Simulation summary

Q: What does r2SCAN+rVV10 give for 1,3-dimethylimidazol-2-ylidene adsorbed on Co(0001), with a full layer of H in fcc hollows (coverage 1.19 per nm², intact) (remark: at best metastable, as a reacted form is lower in r2SCAN+rVV10; a bond of the surface opens)?
A: The d_min(C_ads-Co_surf) is 1.99 Å.